Simulation summary

When hexagonal ScAlCO (P63mc) (temperature: 300, carriers: holes, doping: 19) is calculated with DFT (r2SCAN), the effective polar phonon frequency in energy units is 77 meV and the longitudinal modulus used as AMSET input is 356 GPa.